Calculated properties

With r²SCAN, we obtain for the (110) surface of Nb4Mo3Cr [P4/mmm] (6.7 Å film) (remark: doubtful) a density of states within about 0.2 eV of the Fermi energy of 0.971 states/eV per atom and a spin polarisation near the Fermi level of 6.93 %.
With GGA-PBEsol, we obtain for ZnSnGeO5 [C2/c] a volume of 13.1 Å³/atom.
With r2SCAN+D3(BJ)-ATM, we obtain for a neutral Ag vacancy in RuAgCuO4 [Imma] (28-atom cell, from the pure elements) (remark: doubtful: it includes the strain energy of another functional's geometry) a formation energy E_f of 1.22 eV.
With GGA-PBEsol, we obtain for Ti5NbCo4 [P4/mmm] a polycrystalline transverse sound velocity of 2.425 km/s and a Debye temperature Θ_D from the average sound velocity of 341.9 K.
Calculations on a (11-20)-oriented slab of Au2InSn (about 8 Å thick (on the ordered crystal's own axes), with Ag for the outermost In) with GGA-PBEsol yield a density of states within about 0.2 eV of the Fermi energy of 0.367 states/eV per atom.
Calculations on the (100) surface of FeIr2Rh [I4/mmm] (7.6 Å film) with HSE06 yield a total magnetic moment per atom of 1.18 μB/atom.
With r²SCAN, we obtain for Zr4AsS5 [C2/m] a formation enthalpy of -1.71 eV atom⁻¹.
Calculations on neutral Mo on the Al site (next to 3 Al, 12 Co and 1 Mo) in NbMoCo8Al2 [P3m1] (36-atom cell) with r²SCAN yield a density of states within about 0.4 eV of the Fermi energy of 0.955 states/eV per atom, a spin polarisation near the Fermi level of -39.82 % and a largest atomic spin magnetic moment of 1.840 Bohr magnetons.
With r²SCAN, we obtain for the (11-20) surface of SrInAlGe2 [P3m1] (4.4 Å film) a CBM depth below vacuum of 3.53 eV.
With HISS, we obtain for a two-dimensional crystal of ordered InSbSe1.5Te1.5 [P1] (1 layer) a calculated E_g of 0.00 eV.
Calculations on Ti10ZnSb5 [C2] with GGA-PBEsol (remark: doubtful: the average over energy may be far from the value at the Fermi level itself, and can even change the other way) yield a density of states within about 0.4 eV of the Fermi energy of 0.931 states/eV per atom.
Calculations on a neutral Ba vacancy (site 2 of 5) in Ba3Ge4 [Cmmm] (28-atom cell, Ba-rich) with AM05 (remark: doubtful: it includes the strain energy of another functional's geometry) yield a formation energy E_f of 2.73 eV.
Calculations on Nb2Au [P4/nmm] with r2SCAN+rVV10 yield a volume of 17.6 Å³/atom.
With TASK, we obtain for ZrNb3V8 [P3m1] a density of states within about 0.4 eV of the Fermi energy of 1.109 states/eV per atom.
Calculations on ordered Cs0.5Rb1.5CaH4 [Amm2] with HSE06 yield a volume of 22.0 Å³/atom.
Calculations on neutral Sn on the Te site (site 4 of 4) in ordered Sn0.25Ge0.75Te [Pm] (32-atom cell, from the pure elements) with rVV10 yield a formation energy E_f of 1.44 eV.